Computed values

According to DFT-PBE, trigonal AlBN2 in P3m1 has a hole effective mass mh* harmonically averaged over directions of 0.878 m_0.
According to PW91, tetragonal KMgSb in P4/nmm (on the lattice of KMgBi) has a Voigt–Reuss–Hill shear modulus of 12.94 GPa, a VRH-averaged elastic modulus E of 30.91 GPa, a C11 of 45.70 GPa, a C12 of 3.64 GPa and a C13 of 8.54 GPa.
According to DFT-PBEsol, monoclinic SnSi3 in P2_1/m (on the lattice of GeSi3) (remark: without LO-TO splitting) has a maximum zone-center phonon frequency (no LO-TO splitting) of 547 cm-1.
Measurements on Pd (Fm-3m) find a shear modulus of 44.1 GPa (polycrystal, 293 K), a Young's modulus of 115 GPa (fcc, 293 K, static), a C11 of 227 GPa (fcc, 300 K) and a C12 of 176 GPa (cubic, single crystal, 298 K, adiabatic). At the DFT-PBE level, cubic palladium in Fm-3m shows an average DOS within approximately ±0.2 eV of the Fermi level of 2.255 states/eV per atom, an average Fermi velocity of 2.797 10⁵ m/s, a Voigt–Reuss–Hill shear modulus of 44.73 GPa, a VRH-averaged elastic modulus E of 123.5 GPa, a C11 of 206.7 GPa and a C12 of 155.8 GPa.